Simulation summary

tetragonal PdCu5Al2 (space group P4/mmm); r2SCAN; magnetic moment 0.00 μB/atom
ScCr(BO3)2 (space group R-3); r2SCAN+U (remark: the magnetic order is undecided); magnetic moment 0.30 μB/atom
hexagonal Hf2RuAl3 (space group P63/mmc); r2SCAN (remark: the magnetic order is undecided); magnetic moment 0.07 μB/atom
rhombohedral Ta3Te2 (space group R32); r2SCAN; magnetic moment 0.00 μB/atom